{"compound": "low-density a-InGaZnO4 (ρ = 4.75 g/cm³)", "system": "In atom (bonded to 5 O at 2.08 to 2.31 Å), pristine structure from quench run 4", "method": "DFT (r2SCAN)", "remark": "such values missed their lab check, which had only other elements; a learned potential made the glass", "¹¹⁵In quadrupolar coupling constant C_Q [MHz]": 285, "electric field gradient asymmetry parameter": 0.57}